When O3-LiCrO2 is calculated with r²SCAN+U, the formation energy is -2.4 eV/atom.